crystal, symmetry, functional, remark, formation energy referenced to the Im-3m phases of Mn5Ge3 and Fe5Ge3 [meV atom⁻¹], modulus of rigidity (Hill average) [GPa], Young's modulus E in the Hill approximation [GPa], maximum zone-centre phonon frequency ω_max of the modelled cell [1/cm], ν_VRH, longitudinal sound velocity vl (polycrystalline) [km s⁻¹]
Mn2Fe3Ge3, R-3m, PBEsol, doubtful, -46.83, 118.2, 302.0, 327.4, 0.278, 6.505